Computed values

## aluminum arsenide (AlAs), arsenic-vacancy-assisted migration of arsenic-site sulfur, doubly positive
CCSD(T) embedded in RPA+ results
remark: The guest and the vacancy have formal charges of one sign, so they may repel, and be kept together only by the definition; this method missed its lab check
migration barrier (in all three dimensions): 2.45 eV

## zinc telluride (ZnTe), nitrogen substitutional on tellurium neighboring a phosphorus substitutional on tellurium
DFT (r2SCAN) results
remark: the host may rearrange around N_Te–P_Te(+2); a lower state of N_Te–P_Te(+1) may be missing
metastable transition level above valence band (+2/+1): 0.32 eV